Computed values

We ran optB86b-vdW on r2SCAN geometries on dissolved Co in Al3Sc [Pm-3m] (rich limits set by the pure elements or spontaneous vacancies, ignoring other compounds) (remark: the same calculation in r2SCAN missed its lab check) and found that its equilibrium activation energy of diffusion by Al vacancies, from its most stable site (Al-rich) is 2.97 eV and its equilibrium activation energy of diffusion by Al vacancies, from its most stable site (Sc-rich) is 2.33 eV.
When Hf in solid solution in titanium trialuminide (TiAl$_3$) [I4/mmm] (rich limits set by the pure elements or spontaneous vacancies, ignoring other compounds) is calculated with DFT (r2SCAN) (remark: this method missed its lab check; this route is in doubt), the equilibrium activation energy of diffusion by Al vacancies, from its most stable site (Ti-rich) is 3.13 eV and the equilibrium activation energy of diffusion by Al vacancies, from its most stable site (Al-rich) is 5.86 eV.